ZrPtSe4 (zirconium platinum selenide) (P2/c, no. 13), biaxially strained by -0.5% in the (100) plane | LDA | calculated smallest direct gap: 0.405 eV
ordered Hf0.5Zr0.5O2 (P21/m, no. 11), biaxially strained by +2% in the (001) plane | GGA-PBE | calculated smallest direct gap: 4.313 eV